Computed values

FeLaSi (P4/nmm), without spin polarization by r²SCAN+rVV10 -> density 6.26 g/cm³, cohesive energy 5.09 eV/atom, states at Fermi level 0.97 per eV per atom
CrNiLa2O6 (P-1) by r²SCAN+U -> density 6.86 g/cm³, energy above competing phases -7 meV/atom